Compound & Space group & System & experimental value & Method & Result \\
\hline
CuScNF & P3m1 & - & - & r2SCAN meta-GGA & V/N 14.7 Å^3/atom \\
KCr₃O₈ & C2/m & ferromagnetic order & - & GGA-PBE & largest local spin magnetic moment μ_spin 2.485 μ_B \\
VSSe & P-6m2 & alternating spin-up and spin-down (0001) planes & - & PBE+D3(BJ) & V/N 17.8 Å^3/atom \\
KI & Cmcm & - & KI (phase not stated): density 3.159 g/cm³ (single crystal, 120 K) & rev-vdW-DF2 & calculated density 3.385 g/cm3; average nearest-neighbor distance 3.485 angstrom; cell parameter a 4.461 angstrom; unit-cell parameter b 13.23 angstrom; c-axis length 5.519 angstrom; avg. NN distance at the K site (9 neighbors) 3.730 angstrom \\
Cd₇ZnSe₈ & P3m1 & - & - & GGA-PBEsol & min. optical phonon freq. at Γ (imag. as negative) 14.38 cm^-1 \\
Zn₆Te₅O & P31m & - & - & r2SCAN meta-GGA & calculated density 5.797 g/cm3; average nearest-neighbor distance 2.361 angstrom; cell parameter a 7.161 angstrom; c-axis length 6.748 angstrom; avg. NN distance at the O site (4 neighbors) 2.038 angstrom \\
AgAuO & Cmme & - & - & r²SCAN+D4 & CBM effective mass 0.49 m_0 \\
In2GaSb2As & P3m1 & - & - & PBE+D3(BJ) & V/N 31.2 Å^3/atom \\
Li₃Ag₃PAs & P3m1 & pressurized to 20 GPa & - & RPBE & D(E) averaged from about 0.2 eV below to about 0.2 eV above E_F 0.074 states/eV per atom \\
Pt₂Se₃Te & P-3m1 & +2% biaxial strain parallel to (0001) & - & DFT-LDA & D(E) averaged from about 0.4 eV below to about 0.4 eV above E_F 0.329 states/eV per atom \\
GaCoO₃ & Pm-3m & in the InCoO₃ lattice & - & r2SCAN meta-GGA & D(E) averaged from about 0.2 eV below to about 0.2 eV above E_F 0.651 states/eV per atom; spin polarization ratio near the Fermi energy -64.58 %; largest local spin magnetic moment μ_spin 1.671 μ_B \\
Na3In & I4/mmm & at 6 GPa & - & r2SCAN meta-GGA & D(E) averaged from about 0.2 eV below to about 0.2 eV above E_F 0.431 states/eV per atom; avg. Fermi velocity v_F 6.609 10⁵ m/s \\
Ge₂InGaTe₅ & P3m1 & - & - & DFT-LDA & total density of states (TDOS) at E_F 0.410 states/eV per atom \\
Zn₂SeTe & P3m1 & -2.4% uniaxial deformation along [0001] & unstrained ZnSe0.5Te0.5 (alloy, F-43m): band gap 2.12 eV & GLLB-SC & calculated E_g (direct) 1.197 eV \\
Ba₂ZrSnO₆ & P4/mmm & +0.5% biaxial strain parallel to (001) & - & PET-OMat-S+D3(BJ) (machine-learned potential) & min. optical phonon freq. at Γ (imag. as negative) 85.98 cm^-1 \\
Sr₃CrN₃ & P6₃/m & +2% uniaxial deformation along [1-100] & - & GGA-PBE & D(E) averaged from about 0.4 eV below to about 0.4 eV above E_F 0.262 states/eV per atom; strain energy E_s 1.191 meV per atom; uniaxial tensile stress (negative in compression) 0.981 GPa \\